DFT results

formula	space group	system	functional	B0 [GPa]
triclinic Rb₂Sb₄S₇	#2	-	r2SCAN+rVV10	18
IrSbS	Pca21	-	r2SCAN+rVV10	160
orthorhombic RuCuO₄	#30	-	r2SCAN	192
orthorhombic CoDy₆Te₂	#38	-	r2SCAN	58
orthorhombic CoNiRbF₆	#74	-	r2SCAN+U	57
trigonal NiLi₂O₂	#164	-	r2SCAN+U	129
monoclinic Au₄PdMg	#12	-	r2SCAN	141
cubic Ru₂Th	#227	without spin polarization	r2SCAN	184
orthorhombic AlGaMn	#38	-	r2SCAN	93
triclinic V₃CrO₆	#1	-	r2SCAN+U	223
monoclinic CdSr₂TeO₆	#12	-	r2SCAN	129
tetragonal AlMn₂	#139	-	r2SCAN	87
tetragonal ZrOS	-	-	r2SCAN	179
Co4Ga3Ge	Im-3m	-	r2SCAN	187
BiIrO4	C2/c	-	r2SCAN	109
Fe3CoAl4	P4/mmm	-	r2SCAN	146